Computed values

According to HISS, substitutional N at the O site in low-density amorphous InGaZnO4 (ρ = 4.75 g/cm³) (at an O site originally bonded to Ga at 1.82 Å, In at 2.06 Å, In at 2.11 Å) (remark: a learned potential made the glass; not checked against measurements, and a related check on crystals missed; one site in one model) has an incorporation energy of ½N2 into the O vacancy (initial charge 0, final charge -1, Fermi energy at the CBM, negative if exothermic) of 0.47 eV and an incorporation energy of ½N2 into the O vacancy (initial charge +2, final charge -1, Fermi energy at the CBM, negative if exothermic) of -0.36 eV. According to r2SCAN meta-GGA, wurtzite Al0.75Sc0.25N with Lu on 4.17% of the cation sites (stress-free, one quasi-random Al34Sc12Lu2N48 cell) (remark: not checked against measurements) has an a of 3.248 Å and a c lattice parameter of 5.031 Å. According to rev-vdW-DF2//r2SCAN+rVV10, the etch step (*O)2SiF(OH) + HF(g) + NH3(g) → (*O)SiF2(OH) + *OH + NH3(g) (HF breaking the Si-O back bond, with NH3 as the proton's relay) on amorphous SiO2 with a surface OH concentration of 4.1 × 10¹⁴ cm⁻² (at a site where one Si atom starts bonded to F at 1.59, O at 1.59, O at 1.61, O at 1.63 Å, 1.45 nm² cell) (remark: not checked against measurements; one patch of a glass that a learned potential made; one site of one small amorphous model; the reference surface relaxed to a lower form; the surface is metastable, as it has a lower form) has an E_ads of both molecules together before reaction (negative if bound) of -1.52 eV, an E_rxn, isolated reactants to isolated products of -0.28 eV, an E_rxn at the best site found, isolated reactants to isolated products of -0.68 eV and an energy of reaction from the isolated reactants to the adsorbed products, without desorption of -1.04 eV. According to B2GP-PLYP-D3(BJ)//ωB97X-D3(BJ), the gas-phase dissociation AlS → Al + S (remark: not checked against measurements) has an energy required to break the bond at T = 0 K of 4.14 eV. According to transition-state theory on optB88-vdW//r2SCAN+rVV10, dimethylbis(methylcyclopentadienyl)hafnium adsorbed on clean tungsten (110) surface (1.13 nm² cell, gas at 10 Pa) (remark: not checked against measurements; crowded by its periodic images; the adsorbed molecule has a nearly broken bond) has a log10 of the equilibrium fractional coverage by the intact molecule at 250 °C, ignoring reactions of 0.0. At the CCSD(T)//ωB97X-D3(BJ) level, the gas-phase DEA reaction OsO2F2 + e⁻ → OsO2F + F⁻ (remark: not checked against measurements; some of this molecule's thresholds have a large triples correction) shows a thermochemical threshold at 0 K of 0.01 eV. At the a collision-limit estimate on ωB97M-V//PBE0-D3(BJ) level, the gas-phase reaction MnI3 → MnI2 + I (remark: not checked against measurements; spin-contaminated) shows an upper-bound log10 k(p→∞) at 200 °C, with k in s⁻¹ of 7.3, an upper-bound log10 k(p→∞) at 300 °C, with k in s⁻¹ of 8.6 and an upper-bound log10 k(p→∞) at 400 °C, with k in s⁻¹ of 9.6. According to transition-state theory on rev-vdW-DF2//r2SCAN+rVV10, the reaction O-H* + Hf(MeCp)2Me(OMe) → O-Hf(MeCp)2Me* + MeOH (Hf(MeCp)2Me(OMe) = methoxo(methyl)bis(methylcyclopentadienyl)hafnium) at a full inhibitor layer of butanethiol (bound by BuSH + OH* → C4H9S* + H2O; 3.3 per nm²), less one molecule per cell, on amorphous HfO2 with 6.7 OH per nm² (1.19 nm² cell, gas at 10 Pa) (remark: not checked against measurements; one patch of a glass that a learned potential made; with estimated vibrations) has a log10(r_net / s⁻¹) per site at 150 °C, competing reactions neglected of -1.3, a log10(r_net / s⁻¹) per site at 250 °C, competing reactions neglected of -1.7 and a log10(r_net / s⁻¹) per site at 350 °C, competing reactions neglected of -2.1. At the RPBE level, Sigma-3 (441)/(225)[1-10] asymmetric tilt grain boundary in face-centered cubic Al (remark: the same calculation in r2SCAN missed its lab check) shows an E_GB of 0.208 J/m2. According to HSE06 + Boltzmann transport with a constant mean free path, Au1 In1 Y1 (P-62m) (r2SCAN structure) (remark: not checked against measurements) has a transverse orbital magnetoresistance Δρ/ρ at Bλ = 100 T nm (averaged over three axes) of 1.2 %, a transverse orbital magnetoresistance Δρ/ρ at Bλ = 1000 T nm (averaged over three axes) of 34 %, an orbital LMR at B × MFP = 100 T nm (mean of three axes) of 0.59 % and an orbital LMR at B × MFP = 1000 T nm (mean of three axes) of 12 %. At the rev-vdW-DF2 level, the reaction Ta(N(CH3)2)5* → Ta(CH3NCH2)(N(CH3)2)4* + H* on Al-terminated Al3Ta(110) (remark: this method missed its lab check; the barrier may be too low, as DFT didn't follow the whole path) shows an activation barrier relative to the adsorbed reactant of 1.14 eV and a transition-state level on the energy profile, with the gas-phase reactant as zero of 0.26 eV. At the RPBE on r2SCAN geometries level, Mg on Ru's site at the antiphase boundary on (112) in RuAl (Pm-3m) (with a shift of 1/2[11-1], after sliding sideways from the ideal structure) (remark: not checked against measurements) shows a segregation energy at the site closest to the fault plane (negative = bound) of -0.295 eV. According to binary-encounter-Bethe (BEB) theory on Hartree-Fock orbitals with an ωB97M-V threshold, gaseous 1,3-C4H6 (name: 1,3-butadiene) (remark: not checked against measurements) has a peak position of the electron-impact ionization cross section of 74 eV. According to scalar-relativistic r2SCAN, a neutral Mo atom interacting with a neutral Hf atom in vacuum (lowest electronic state found, spin-unrestricted) has an expectation value of S² at a separation of 0.35 Å of 2.01, an expectation value of S² at a separation of 0.4 Å of 2.02, an expectation value of S² at a separation of 0.45 Å of 0.00, an expectation value of S² at a separation of 0.5 Å of 0.00, an expectation value of S² at a separation of 0.6 Å of 0.00 and an expectation value of S² at a separation of 0.7 Å of 0.00. At the optB88-vdW//r2SCAN+rVV10 level, (dimethylamino)trimethylsilane adsorbed on OH/H-terminated Si(100)-(2×1) (one of each per dimer, all OH on the same side of the dimer row) (1.18 nm² cell) (remark: not checked against measurements) shows a molecular E_ads, negative for exothermic adsorption of -0.96 eV. At the r2SCAN with a full core hole level, an O atom (neighbours Ga at 1.90 Å (which has 5 O), In at 2.10 Å (5 O), In at 2.20 Å (6 O), In at 2.32 Å (6 O)) in amorphous In-Ga oxide (In:Ga = 3:1) (defect-free, quenched sample 3, 1 eV broadening, energy scale calibrated to ZnO's measured peak) (remark: such values missed their lab check; a learned potential made the glass) shows a rising-edge energy at 0.25 Mb in the O K-edge absorption spectrum of 532.24 eV, a center of gravity of the O K-edge absorption from 528 to 548 eV of 538.54 eV, an O K-edge XAS peak position (1st of 2 peaks) of 534.4 eV and an O K-edge XAS peak position (peak 2 of 2) of 537.4 eV. At the r2SCAN+rVV10 level, rutile TiO2 with 1 Be for Ti and 2 Sb for Ti in 8 formula units (lowest arrangement found, stress-free, space group P1, the ideal rutile cell's axes a ≤ b) (remark: not checked against measurements; the rutile cell is partly reconstructed; the cell is polar, so this may be a frozen ferroelectric's response; undoped rutile TiO2 comes out much too soft; includes local shifts around the defects) shows a P_ionic from formal oxidation states of 28.2 μC/cm2. According to DFT-LDA, wurtzite GaN with Sc on 25% of the cation sites ((0001) film at -2% biaxial strain, one quasi-random Ga36Sc12N48 cell) (remark: not checked against measurements) has a static dielectric constant in the c-plane, strain-clamped of 10.33 and a clamped static relative permittivity along the c axis of 11.91. According to scalar-relativistic LDA, a neutral Re atom interacting with a neutral Bi atom in vacuum (lowest electronic state found, relative to the separate atoms) (remark: not checked against measurements) has an interaction potential at an internuclear distance of 0.45 Å of 8118.4 eV, an interaction potential at an internuclear distance of 0.5 Å of 5630.8 eV, an interaction potential at an internuclear distance of 0.6 Å of 2923.4 eV, an interaction potential at an internuclear distance of 0.7 Å of 1634.8 eV, an interaction potential at an internuclear distance of 0.8 Å of 955.3 eV and an interaction potential at an internuclear distance of 0.9 Å of 578.7 eV. At the B3LYP-D4/C-PCM level, the fifth transition state in the aqueous cleavage of the Y-O bond of Y(OH)2(H2O)-OY(OH)2(H2O) (a cluster model of Y2O3) by H3PO4 (3 further explicit waters, etchant at 1 mol/L, a path on which the metal first binds the new group; at this point: Y-O breaks) shows an Y–O(leaving group) distance of 3.168 Å and an absolute value of the imaginary frequency of 84 1/cm. At the ωB97M-V/C-PCM//B3LYP-D4 level, the wet-etch step in which NH3 in water breaks the W-O bond of the WO3 cluster model WO2(OH)-OWO2OH (3 further explicit waters, etchant at 1 mol/L, a path on which the metal first binds the new group) (remark: this method missed its lab check; the change with temperature is unreliable; the metal has fewer neighbors than in many solids, so may react far more easily than its film; the metal may hold too few waters; ωB97M-V's barriers on metals are below measured ones; forms with a further bridge, which can be much lower, were left out) shows a log10(k_Eyring/s⁻¹) per bond at 80 °C with 1 mol/L etchant of 2.8. At the r2SCAN-D4//ωB97X-D3(BJ) level, the gas-phase dissociative ionization e⁻ + SnH2(PMe3) → SnH2⁺ (as loosely held pieces) + PMe3 + 2 e⁻ (remark: not checked against measurements) shows a thermochemical threshold at 0 K of 9.14 eV. At the optB88-vdW//rev-vdW-DF2 level, the reaction HCOOH* + I* → HCOO* + HI* on Cu(111) (remark: the same calculation in rev-vdW-DF2 missed its lab check; the top lies below the separated reactants or products) shows an activation barrier with respect to the separately adsorbed reactants of 1.02 eV. At the ωB97X-D3(BJ) level, the gas-phase protolysis Pt(CH3)3Cp + HCl → Pt(CH3)2CpCl + CH4 shows an entropy change at 298 K and 1 bar from the separated reactants to the singlet activated complex of step 1 of 2 of -162.2 J/(mol K) and a zero-point energy contribution to the transition-state enthalpy relative to the separated reactants (singlet pathway, step 1 of 2) of 4.7 kJ/mol. According to DFT (PBEsol), As_Si at the (101) twin boundary in C54 TiSi2 (one solute atom per 0.80 nm², with a the shortest axis and c the longest) (remark: not checked against measurements) has a Rice-Wang strengthening energy per solute atom (positive = strengthening, negative = embrittling), solute in its most stable site on either fracture surface of -0.79 eV. At the RPBE-D3//r2SCAN+rVV10 level, SiMe3(NHSiMe3) adsorbed on bare Ge(100), with buckled dimers (p(2×2)) (coverage 0.78 per nm², intact) (remark: the same calculation in r2SCAN+rVV10 missed its lab check) shows a ΔE_ads (negative means binding) of -0.47 eV. According to ωB97M-V//ωB97X-D3(BJ), the gas-phase dissociation Si(nPr)(OMe)⁻ → Si(nPr)⁻ + OCH3 (remark: not checked against measurements) has an E_diss at 0 K of 4.01 eV. According to LAK + Boltzmann transport with a constant relaxation time, Lu4PdGa12 (Im-3m) (r2SCAN structure) (remark: the same calculation in r2SCAN missed its lab check on Hall coefficients for a constant mean free path) has an ordinary Hall coefficient for ω_cτ ≪ 1 at 295 K (R_H < 0 for electrons) of -1.56 ×10⁻¹⁰ m³/C. According to ωB97M-V//ωB97X-D3(BJ), the gas-phase dissociative ionization e⁻ + InH2Me → InH2⁺ + CH3 + 2 e⁻ (remark: not checked against measurements) has a thermochemical threshold at 0 K of 9.41 eV. At the ωB97M-V//ωB97X-D3(BJ) level, gaseous Ga(SMe)2 (name: bis(methanethiolato)gallium) (remark: not checked against measurements) shows an ionization energy (adiabatic) of 6.71 eV. According to PBEsol on r2SCAN+rVV10 geometries, Ruddlesden-Popper Ba2HfO4 ((001) film at 0% biaxial strain, space group I4/mmm, the ideal Ruddlesden-Popper cell's axes a ≤ b) (remark: not checked against measurements) has an average a-axis dynamical effective charge of oxygen of -2.71 e, an average Z*_bb(O) of -2.71 e and an average c-axis Born charge of oxygen of -2.75 e. At the r2SCAN-D4/SMD//B3LYP-D4 level, the aqueous oxidation of the Si-Ge bond of SiH2(GeH3)-GeH3 (a cluster model of SiGe) by HO2⁻ (3 further explicit waters, etchant at 1 mol/L, multistep oxidation) (remark: this method missed its lab check; the change with temperature is unreliable; ωB97M-V's barriers for Ge and SiGe are far above those from measured etch rates) shows a log10(k_Eyring/s⁻¹) per bond at 80 °C with 1 mol/L etchant of 7.2.